Calculated properties

At the OFR2 level, a neutral Pt_Ga center (site 1 of 3) in Sr2PtPd3Ga4 in P-4m2 (cell size N_atoms = 30) shows a density of states within about 0.4 eV of the Fermi level of 0.487 states/eV per atom.

At the PET-OMat-S (machine-learned potential) level, Hf3TiAs4 in P3m1 shows an elastic constant C44 of 109.4 GPa, a Poisson's ratio (Hill average) of 0.272, a longitudinal speed of sound in a polycrystal of 4.734 km/s, a transverse speed of sound in a polycrystal of 2.647 km/s and an elastic Debye temperature of 326.6 K.

At the HSE06 level, CaGa4 in C2/m (remark: doubtful: it includes the strain energy of another functional's geometry) shows a formation energy of -0.4 eV/atom.

According to HSE06, a P_O center (6-fold site) in CsNaTiO3 in Cmcm (1/18 substitution) has a calculated widest gap near the Fermi level of 1.611 eV, a calculated gap between filled and empty levels of 1.611 eV, a net spin moment of the cell of 1 μB and a largest spin moment on one atom of 0.491 μB.

According to PBEsol, a neutral v_Nb center (site 1 of 3) in TaNb3VN5 in P3m1 (vs. pure elements, 40 atoms/cell) has a formation energy of 3.9 eV.

At the SCAN+rVV10 level, ScAlTe3 in R-3 shows a volume of 28 Å³/atom.

At the HSE06 level, the (101) surface of Hf3FeRh2 in P4/mmm (11.9 Å film) shows a net magnetic moment of 0.2 μB/atom.

At the r²SCAN level, MnFePdNi in P3m1 shows a density of states within about 0.4 eV of the Fermi level of 0.630 states/eV per atom, a spin polarisation near the Fermi level of -36.23 % and a largest spin moment on one atom of 3.343 μB.